{"formula": "SrInB2O6", "sg": "R-3", "case": "neutral O_i defect, 40-atom supercell, referenced to the pure elements", "xc": "GGA-PBEsol", "formation enthalpy [eV]": 1.16}
{"formula": "Pt5Ni3Si8", "sg": "Pm", "case": "neutral v_Si defect (site 6 of 8), 32-atom supercell, referenced to the pure elements", "xc": "vdW-DF3-opt2", "remark": "doubtful: it includes the strain energy of another functional's geometry", "formation enthalpy [eV]": 0.93}
{"formula": "ZrTa2Pt2Se10", "sg": "P3m1", "case": "neutral Cu_i defect, 45-atom supercell, referenced to the pure elements", "xc": "vdW-DF2", "remark": "doubtful: it includes the strain energy of another functional's geometry", "formation enthalpy [eV]": 1.05}
{"formula": "KNa2PO3S", "sg": "Cm", "case": "neutral v_P defect, 32-atom supercell, referenced to the pure elements", "xc": "MACE-MPA-0 (machine-learned potential)", "formation enthalpy [eV]": 4.76}
{"formula": "Al6As5Sb", "sg": "R3", "case": "neutral v_Al defect (site 4 of 4), 48-atom supercell, referenced to the pure elements", "xc": "GGA-PBEsol", "formation enthalpy [eV]": 3.95}
{"formula": "MnVP2O8F2", "sg": "P-1", "case": "neutral Va_F defect, 28-atom supercell, referenced to the pure elements", "xc": "GGA-PBEsol", "formation enthalpy [eV]": 3.23}
{"formula": "Hf2SnGeO8", "sg": "P2/m", "case": "neutral v_O defect (next to 1 Ge and 2 Hf), 24-atom supercell, referenced to the pure elements", "xc": "r²SCAN", "formation enthalpy [eV]": 5.32}
{"formula": "In7P5Sb2", "sg": "R3m", "case": "neutral v_In defect (site 2 of 7), 42-atom supercell, referenced to the pure elements", "xc": "optB88-vdW", "remark": "doubtful: it includes the strain energy of another functional's geometry", "formation enthalpy [eV]": 3.47}
{"formula": "In7PAs4Sb2", "sg": "P1", "case": "neutral As_In defect (site 4 of 7), 28-atom supercell, referenced to the pure elements", "xc": "r²SCAN", "formation enthalpy [eV]": 1.96}
{"formula": "Ge2Si", "sg": "C2221", "case": "neutral Ge_i defect, Ge-rich limit, 24-atom supercell", "xc": "HSE", "remark": "doubtful: it includes the strain energy of another functional's geometry", "formation enthalpy [eV]": 2.79}
{"formula": "In3BiTe4", "sg": "I4/mmm", "case": "neutral Bi_In defect (site 2 of 2), 32-atom supercell, referenced to the pure elements", "xc": "r²SCAN", "formation enthalpy [eV]": 0.49}
{"formula": "Pt6Ga8Si", "sg": "R-3", "case": "neutral v_Ga defect (6-fold site), 30-atom supercell, referenced to the pure elements", "xc": "r2SCAN+SOC", "remark": "doubtful: it includes the strain energy of another functional's geometry", "formation enthalpy [eV]": 0.69}